Simulation summary

Calculations on the gas-phase reaction IrCl(CO)2 + H2 → IrH(CO)2 + HCl with ωB97M(2)//PBE0-D3(BJ) (remark: not checked against measurements) yield a 298 K reaction enthalpy of 110.6 kJ/mol. With ωB97M(2)//PBE0-D3(BJ), we obtain for the gas-phase reaction Ge(NEtMe)2 → Ge(NHMe)(NEtMe) + C2H4 (remark: not checked against measurements) a 298 K reaction enthalpy of 71.6 kJ/mol. Calculations on the gas-phase reaction MoHBr3 → MoBr2 + HBr with ωB97M-V//PBE0-D3(BJ) (remark: not checked against measurements) yield a 298 K reaction enthalpy of 185.3 kJ/mol, a ΔG (298 K, 1 bar) of 140 kJ/mol, a ΔG (500 K, 1 bar) of 108 kJ/mol and a ΔG (700 K, 1 bar) of 77 kJ/mol. With PBE0-D3(BJ), we obtain for the gas-phase reaction GeH3(OEt) → GeH3(OH) + C2H4 (remark: not checked against measurements) a 298 K reaction enthalpy of 70.7 kJ/mol and an entropy change of the reaction at 298 K and 1 bar of 156 J/(mol K). With PBE0-D3(BJ)//ωB97X-D3(BJ), we obtain for the gas-phase abstraction Ru(EtCp)(dmpd) + OH → Ru(cyclo[C(CH2CH2)CHCHCHCH])(dmpd) + H2O (dmpd: 2,4-dimethylpentadienyl) (remark: the same calculation in ωB97M-V missed its lab check on transition metals' reaction enthalpies) a ΔHr(T = 298 K) of -16.6 kJ/mol. Calculations on the gas-phase reaction SiCl3(CH2CH2CH3) + SiH3OH → SiCl2(OSiH3)(CH2CH2CH3) + HCl (second reactant: a molecular model of a lone silanol, in its smallest model; surface modeled: silica) with CCSD(T)//ωB97X-D3(BJ) (remark: not checked against measurements) yield a ΔHr(T = 298 K) of -38.5 kJ/mol. With PBE0-D3(BJ), we obtain for the gas-phase reaction Ta(NtBu)(NEt2)3 + NH3 → Ta(NtBu)(NH2)(NEt2)2 + HNEt2 (remark: not checked against measurements) a 298 K reaction enthalpy of 6.0 kJ/mol and an entropy change of the reaction at 298 K and 1 bar of 51 J/(mol K). Calculations on the gas-phase reaction GaH2(SH) → GaH + H2S with CCSD(T)//PBE0-D3(BJ) (remark: not checked against measurements) yield a 298 K reaction enthalpy of 150.8 kJ/mol. With r2SCAN-D4//PBE0-D3(BJ), we obtain for the gas-phase reaction Mo(NEt2)5 → MoH(NEt2)4 + EtN=CHMe (remark: not checked against measurements) a 298 K reaction enthalpy of 82.5 kJ/mol. With CCSD(T)//PBE0-D3(BJ), we obtain for the gas-phase reaction TiCp2Me2 + H2 → TiCp2HMe + CH4 (remark: not checked against measurements) a 298 K reaction enthalpy of -44.0 kJ/mol. With CCSD(T)//PBE0-D3(BJ), we obtain for the gas-phase reaction cyclo[CH(SiCl3)CHCHCHCH] → Cp + SiCl3 (remark: not checked against measurements) a ΔHr(T = 298 K) of 320.9 kJ/mol. With PBE0-D3(BJ)//ωB97X-D3(BJ) (ωB97X-V for some structures), we obtain for the gas-phase oxidative addition Ru(cymene) + HCl → RuH(cymene)Cl (cymene: p-cymene) (remark: the same calculation in ωB97M-V missed its lab check on transition metals' reaction enthalpies) a ΔHr(T = 298 K) of -242.5 kJ/mol. Calculations on the gas-phase reaction WO2I → WO2 + I with RPBE//PBE0-D3(BJ) (remark: not checked against measurements) yield a ΔHr(T = 298 K) of 302.1 kJ/mol. Calculations on the gas-phase reaction RhCl(CO)2 + SiH4 → RhH(CO)2 + SiH3Cl with PBE0-D3(BJ) (remark: not checked against measurements) yield a 298 K reaction enthalpy of 5.2 kJ/mol and an entropy change of the reaction at 298 K and 1 bar of 20 J/(mol K). Calculations on the gas-phase conversion of RuF5 to Ru(SiH3)F4 via silylation by SiH4 with release of HF with r2SCAN-D4//ωB97X-D3(BJ) (remark: not checked against measurements; spin-contaminated; a species has a lower, rearranged form; a species is a high-lying doublet, not what would really form) yield a ΔHr(T = 298 K) of -68.9 kJ/mol. Calculations on the gas-phase reaction Ti(OMe)3(OiPr) → TiH(OMe)3 + Me2CO with ωB97M-V//PBE0-D3(BJ) (remark: not checked against measurements) yield a 298 K reaction enthalpy of 190.6 kJ/mol, a ΔG (298 K, 1 bar) of 140 kJ/mol, a ΔG (500 K, 1 bar) of 103 kJ/mol and a ΔG (700 K, 1 bar) of 67 kJ/mol. With PBE0-D3(BJ), we obtain for the gas-phase reaction Rh(allyl)(CO)2 + NH3 → Rh(NH2)(CO)2 + propene (remark: not checked against measurements) a 298 K reaction enthalpy of 111.0 kJ/mol and an entropy change of the reaction at 298 K and 1 bar of 38 J/(mol K). Calculations on the gas-phase ligand exchange MoF5 + AlCl3 → MoClF4 + AlCl2F with r2SCAN-D4//ωB97X-D3(BJ) (remark: not checked against measurements) yield a ΔHr(T = 298 K) of -27.0 kJ/mol. With ωB97M-V//PBE0-D3(BJ), we obtain for the gas-phase reaction Al(N(CH3)2)2Cp → Al(CH3NCH2)Cp + HN(CH3)2 (remark: not checked against measurements) a ΔHr(T = 298 K) of 245.6 kJ/mol. With ωB97M-V//PBE0-D3(BJ), we obtain for the gas-phase reaction SnEt4 + H2O → SnEt3(OH) + C2H6 (remark: not checked against measurements) a 298 K reaction enthalpy of -53.8 kJ/mol, a ΔG (298 K, 1 bar) of -61 kJ/mol, a ΔG (500 K, 1 bar) of -67 kJ/mol and a ΔG (700 K, 1 bar) of -72 kJ/mol. Calculations on the gas-phase reaction Nb(NtBu)(NEt2)3 + SiH4 → Nb(NtBu)H(NEt2)2 + SiH3(NEt2) with ωB97M-V//PBE0-D3(BJ) (remark: not checked against measurements) yield a 298 K reaction enthalpy of 44.8 kJ/mol, a ΔG (298 K, 1 bar) of 30 kJ/mol, a ΔG (500 K, 1 bar) of 18 kJ/mol and a ΔG (700 K, 1 bar) of 6 kJ/mol. With PW6B95-D3(BJ)//ωB97X-D3(BJ), we obtain for the gas-phase ligand exchange Al(N(CH3)2)3 + AlH3 → AlH(N(CH3)2)2 + AlH2(N(CH3)2) (remark: not checked against measurements) a ΔHr(T = 298 K) of -23.1 kJ/mol. Calculations on the gas-phase reaction CH3CH(CH3)NCHCHNC(CH2)CH3 → CH3CHNCHCHNC(CH2)CH3 + CH3 with rev-vdW-DF2//PBE0-D3(BJ) yield a ΔHr(T = 298 K) of 267.7 kJ/mol. Calculations on the gas-phase abstraction SiH3N(CH3)2 + Cl → SiH3N(CH2)(CH3) + HCl with PW6B95-D3(BJ)//ωB97X-D3(BJ) yield a ΔHr(T = 298 K) of -52.3 kJ/mol. Calculations on the gas-phase reaction CHCNH2 → CHCNH + H with r2SCAN+rVV10//PBE0-D3(BJ) yield a ΔHr(T = 298 K) of 326.5 kJ/mol. Calculations on the homogeneous gas reaction in which Ga(CH3)3 and SiCl4 swap ligands to yield Ga(CH3)2Cl and SiCl3CH3 with PBE0-D3(BJ)//ωB97X-D3(BJ) (remark: not checked against measurements) yield a ΔHr(T = 298 K) of -84.0 kJ/mol. With PBE0-D3(BJ), we obtain for the gas-phase reaction Al(CH3CH(CH2)CH3)2Cl → AlCl + CH3CH(CH3)CH2CH2CH(CH3)CH3 (remark: not checked against measurements) a ΔHr(T = 298 K) of 98.2 kJ/mol and a ΔrS(298 K, 1 bar) of 140 J/(mol K). Calculations on the gas-phase reaction SnF4 + H2S → SnF3(SH) + HF with ωB97M-V//PBE0-D3(BJ) (remark: not checked against measurements) yield a 298 K reaction enthalpy of -26.6 kJ/mol, a ΔG (298 K, 1 bar) of -32 kJ/mol, a ΔG (500 K, 1 bar) of -34 kJ/mol and a ΔG (700 K, 1 bar) of -37 kJ/mol. With r2SCAN-D4//PBE0-D3(BJ), we obtain for the gas-phase reaction SiHMe(OEt)2 + HF → SiHMeF(OEt) + EtOH (remark: not checked against measurements) a 298 K reaction enthalpy of -44.3 kJ/mol. Calculations on the gas-phase reaction Si(NMe2)3(O2CH) → SiH(NMe2)3 + CO2 with r2SCAN-D4//PBE0-D3(BJ) (remark: not checked against measurements) yield a 298 K reaction enthalpy of 87.7 kJ/mol. With ωB97M(2)//PBE0-D3(BJ), we obtain for the gas-phase reaction PMe3 + NH3 → PMe2(NH2) + CH4 (remark: not checked against measurements) a 298 K reaction enthalpy of -21.8 kJ/mol. With PBE0-D3(BJ), we obtain for the gas-phase reaction Nb(OiPr)5 + H2O → Nb(OH)(OiPr)4 + iPrOH (remark: not checked against measurements) a 298 K reaction enthalpy of 9.5 kJ/mol and an entropy change of the reaction at 298 K and 1 bar of 30 J/(mol K).